First-principles data

| formula | system | theory | remark | Bader atomic charge q(O) in the electronic ground state [e] | final-state Bader charge of O, including the core-hole charge [e] | increase in the adsorbate's Bader electron population with the core hole (an overestimate of the charge transfer) |
|---|---|---|---|---|---|---|
| Si(100)-(2×1), with one OH and one H on each dimer, and every OH on the same side of the row | O atom (in a molecule with no bond to the surface; bonded to C and Si; accepting 2 H bonds from O) of intact adsorbed SiMe3(OEt), coverage 0.85 per nm² | r²SCAN on r²SCAN+rVV10 geometries | the surface is metastable, as it has a lower form | -1.39 | -0.81 | 0.10 |